Simulation summary

Formula, Symmetry, Functional, Result
ScHf₂NbC₄, P2/m, AM05, theoretical energy gap 0.00 eV
CTe₂, Cmce, r2SCAN+rVV10, theoretical energy gap 0.54 eV
ScGaO3, P63/mmc, GW (G0W0@PBEsol), theoretical E_g (direct) 3.561 eV
Fe₃Ir₂PdNi₆, Pmm2, MACE-MPA-0 (machine-learned potential), mean atomic volume 12.3 Å³/atom